Calculated properties

Q: What does TASK give for Ge on the Bi site (Ge_Bi) (site 2 of 2) in BiBaO₃ in #146 (sublattice concentration 1/8)?
A: The net spin moment of the cell is 1.003 μB and the largest spin moment on one atom is 0.156 μB.

Q: What does LDA give for Cl on the As site (Cl_As) in chalcopyrite MgGeAs₂ (sublattice concentration 1/16)?
A: The net spin moment of the cell is 0.008 μB and the largest spin moment on one atom is 0.001 μB.

Q: What does r2SCAN give for a neutral vacancy on the Ga sublattice (V_Ga) in Ga₂Sr₃As₄ in #15 (36-site supercell)?
A: The net spin moment of the cell is 1 μB and the largest spin moment on one atom is 0.307 μB.

Q: What does r2SCAN+D3(BJ) give for P on the O site (P_O) (site 1 of 2) in Rh2O3(II)-type Al₂O₃ (sublattice concentration 1/24)?
A: The net spin moment of the cell is 1 μB and the largest spin moment on one atom is 0.371 μB.